compound  space group  observed  functional  remark  formation energy [eV per atom]
Cu2ZnSnS2Se2  Fmm2, No. 42  -  rev-vdW-DF2  doubtful: it includes the strain energy of another functional's geometry  -0.46
InScTi2Ag2  I4mm, No. 107  -  optB88-vdW  doubtful: it includes the strain energy of another functional's geometry  -0.08
Sn2S3  P-3m1, No. 164  Sn2S3 (Pnma): formation enthalpy = -263.59 kJ/mol (298 K)  RPA@r2SCAN  doubtful: it includes the strain energy of another functional's geometry  -0.45
Mn2Fe2Ni  I4mm, No. 107  -  r2SCAN  -  0.03
ZrSi2C3  Imm2, No. 44  -  PBEsol  -  -0.05
WPdNi4  F-43m, No. 216  -  optB88-vdW  -  -0.07
Ba2SrPbTe3S  Pm, No. 6  -  PET-MAD-S 1.6 (machine-learned potential)  -  -1.76
CuAlSeTe  I212121, No. 24  -  SCAN  doubtful: it includes the strain energy of another functional's geometry  -0.53
Sc2AlN3  C2/m, No. 12  -  WC  doubtful: it includes the strain energy of another functional's geometry  -2.04
CaPtLi2  P4/mmm, No. 123  -  BLYP  -  -0.59
ordered In0.6Al0.4P0.4As0.6  R3m, No. 160  -  r2SCAN+D3(BJ)-ATM+SOC  -  -0.45
GaAlAsSb  R3m  -  r2SCAN  -  -0.32
BaSrAs2  P-6m2  -  SevenNet-0 (machine-learned potential)  -  -1.11
WNbRuNi  Pmmm, No. 47  -  PET-OMat-S (machine-learned potential)  -  -0.05
PbMgSSe  C2/m  -  r2SCAN  -  -1.02
L10 VPt  -  -  PBEsol  -  -0.59
Pb3Zn2Se2Te3  R3m, No. 160  -  HSE06  -  -0.45
Cu3NbS2Te2  Cmm2, No. 35  -  HSE06  doubtful: it includes the strain energy of another functional's geometry  -0.58
CdN6  C2  CdN6 (Pbca): formation enthalpy = 107.8 kcal/mol (298 K)  optB88-vdW  -  0.30
ordered MoS0.5SeTe0.5  Pm, No. 6  -  r2SCAN+D3(BJ)  -  -0.69
CdIn2PbCl6  R3, No. 146  -  vdW-DF  -  -1.35
Ga7As6N  I-4m2, No. 119  -  LDA  doubtful: it includes the strain energy of another functional's geometry  -0.26
VIrPb  F-43m, No. 216  -  HSE06  -  -0.06
CaSn2Se3  P-3m1, No. 164  -  PBEsol  -  -0.94
Ba2CoIr3Cu2  Pm  -  r2SCAN+rVV10  doubtful: it includes the strain energy of another functional's geometry  -0.12
CsYIn2Br6  R3, No. 146  -  PBEsol  -  -1.49
MgYCu4  F-43m, No. 216  -  HSE06  -  -0.23
LuPd2Ag  P4/mmm, No. 123  -  HSE06  -  -0.85
Mg3Ir2RhSn3  P-62m  -  SG4  -  -0.43
ordered In0.5Ga0.5Se  P-1, No. 2  -  HSE06  -  -0.58
AuIrSe2  R-3m, No. 166  -  WC  doubtful: it includes the strain energy of another functional's geometry  -0.16
ordered LaZn1.5Hg1.5Si  C2, No. 5  -  r2SCAN+SOC  -  -0.46